Compound	Space group	System	Method	Result
orthorhombic AlBSb2	Pmma	at p = 3 GPa	rev-vdW-DF2	longest Sb bond length in the first coordination shell 2.330 Å; relative volume change -18.77 %
InGa2As2Sb	Imm2	-1% biaxial strain in the (001) plane	PBEsol	longest Sb bond length in the first coordination shell 2.757 Å; lattice strain Δd/d0 of the (001) planes 0.963 %
Sn5SbAs6	Cm	+1% biaxial strain in the (100) plane	PBE	longest Sb bond length in the first coordination shell 2.789 Å; lattice strain Δd/d0 of the (100) planes -0.918 %
orthorhombic TaSbO5	Cmcm	at p = 3 GPa	PBE	longest Sb bond length in the first coordination shell 1.927 Å; relative volume change -4.152 %
orthorhombic In3As2Sb	Imm2	-	PBE	longest Sb bond length in the first coordination shell 2.862 Å
monoclinic SnGeSb4Se8	Cm	under biaxial strain of +1.5% in the (010) plane	PBEsol	longest Sb bond length in the first coordination shell 3.298 Å; lattice strain Δd/d0 of the (010) planes -0.244 %
AgSbS2	Pmmm	+2.4% biaxial strain in the (001) plane	PBEsol	longest Sb bond length in the first coordination shell 2.701 Å; lattice strain Δd/d0 of the (001) planes -1.758 %
monoclinic antimony trisulfide	C2/m	under biaxial strain of +1.5% in the (001) plane	PBE+D3(BJ)	longest Sb bond length in the first coordination shell 2.847 Å; lattice strain Δd/d0 of the (001) planes -1.762 %
monoclinic NiSbTe4	P2/m	under biaxial strain of -0.8% in the (010) plane	PBE+D3(BJ)	longest Sb bond length in the first coordination shell 3.007 Å; lattice strain Δd/d0 of the (010) planes 0.627 %
orthorhombic iron antimonate	F222	under biaxial strain of +2.4% in the (100) plane	r2SCAN	longest Sb bond length in the first coordination shell 2.022 Å; lattice strain Δd/d0 of the (100) planes -1.198 %
orthorhombic GaInNSb	Pmc2_1	uniaxially strained by +2% along [001]	r2SCAN	longest Sb bond length in the first coordination shell 2.860 Å; average Poisson strain -0.569 %
monoclinic Al4SbPAs2	Pm	under biaxial strain of -1% in the (001) plane	PBEsol	longest Sb bond length in the first coordination shell 2.610 Å; lattice strain Δd/d0 of the (001) planes 0.561 %